DFT results

ZrMo2Se8 in C2/m
functional: LDA
remark: doubtful: it includes the strain energy of another functional's geometry
formation energy: -0.3 eV per atom

LaNiCuGa in R3m
functional: vdW-DF2
remark: doubtful: it includes the strain energy of another functional's geometry
formation energy: -0.3 eV per atom